Calculated properties

Compound & Symmetry & Method & Modulus of rigidity [GPa] & Elastic modulus [GPa] & Poisson ratio (ν) & ρ [g cm⁻³] & Incompressibility K [GPa] & Universal elastic anisotropy index \\
\hline
AuMgYZn & F-43m, cubic & r2SCAN & 28.5 & 76.3 & 0.34 & 7.79 & 79.8 & 0.33 \\
Cu3BSe4 & I-42m & r2SCAN & 29.2 & 78.6 & 0.35 & 5.79 & 84.9 & 0.69 \\
NiPt2F8 & C2/m & r2SCAN+U & 23.3 & 62.2 & 0.33 & 7.17 & 56.7 & 4.5 \\
BaNi2In5 & Immm & r2SCAN & 36.4 & 91.2 & 0.25 & 7.51 & 60.7 & 0.21 \\
Au3MnZn2 & P4/mmm, tetragonal & r2SCAN & 25.0 & 70.5 & 0.41 & 13.5 & 130 & 7.8 \\
AgGe4Pt3Sr2 & P-4m2, tetragonal & r2SCAN & 35.9 & 96.4 & 0.34 & 9.59 & 102 & 0.54 \\
Sc2TiZn6 & P6/mmm, hexagonal & r2SCAN & 64.3 & 157 & 0.22 & 5.99 & 91.0 & 0.23 \\
CaNi3P2 & C2/m & r2SCAN & 72.4 & 184 & 0.27 & 5.62 & 131 & 0.25 \\
AlCa3N & Pm-3m, cubic & r2SCAN & 39.5 & 95.1 & 0.21 & 2.28 & 53.8 & 0.09 \\
PSe3Sn4 & I4/mmm, tetragonal & r2SCAN+rVV10 & 27.3 & 71.3 & 0.30 & 6.10 & 60.4 & 2.1 \\
La2Mg4RhAg & Amm2 & r2SCAN & 23.7 & 61.2 & 0.29 & 5.01 & 48.8 & 1.2 \\
La3Ru2Sn7 & Cmmm & r2SCAN & 33.9 & 89.1 & 0.31 & 7.74 & 79.2 & 0.19 \\
Al4Ga2IrLa & P4/mmm, tetragonal & r2SCAN & 63.6 & 158 & 0.24 & 6.40 & 102 & 0.04 \\
Al3LaMg9 & C2/m, monoclinic & r2SCAN & 34.8 & 84.4 & 0.21 & 2.54 & 49.1 & 0.10 \\
AgInSe4Sn & I-4, tetragonal & r2SCAN+rVV10 & 15.3 & 39.8 & 0.30 & 5.61 & 32.8 & 1.2 \\
MgPt2Ti & P4/mmm, tetragonal & r2SCAN & 84.6 & 216 & 0.28 & 12.4 & 162 & 0.30 \\